Simulation summary

r²SCAN predicts that CuLiSe4Y2 (001) in P2/m, no. 10 has a valence band maximum below the vacuum level of 5.46 eV.
r²SCAN gives the (010) surface of HgZn3S4 in Pmn21 a valence band maximum below the vacuum level of 6.10 eV.
r2SCAN+rVV10 gives BrLaO (001) in P4/nmm, no. 129 a valence band maximum below the vacuum level of 7.40 eV.
r²SCAN gives Al2LiN6TaW2 (100) in C222_1, no. 20 a valence band maximum below the vacuum level of 4.00 eV.